First-principles data

According to DD-r2SCAN + one-dimensional multiphonon theory with HSE06 coupling, P_C–Mg_Si in 4H-silicon carbide (on the quasi-cubic site of C and the quasi-cubic site of Si, net spin 3 μB at charge +2 and 2 μB at charge +1) (remark: the spin is unsure; such values missed their lab check badly, and real capture can be far faster) has a direct multiphonon hole capture cross-section at 300 K, charge state +1 of 1.3e-17 cm².